DFT results

PBEsol ΔSCF on r2SCAN+rVV10 geometries gives a surface Zr atom (bonded to 6 O, and to N of the adsorbate; 1.4 Å below the adsorbate-free surface's top heavy atom; one of 2 alike) beside intact adsorbed Hf(NEtMe)4 on hydroxylated monoclinic ZrO2(-111) surface (4.5 bridging OH/nm²) (0.75 nm⁻² coverage) (remark: its lab check passed, but had no case like this; its calibration, in a metal, may not carry over; at best metastable, as a reacted form is lower; a bond of the surface opens; less sure for a transition metal in a compound) a core-level Zr 3d5/2 binding energy (from the vacuum level of the adsorbate-free surface, calibrated to one measured line) of 185.76 eV.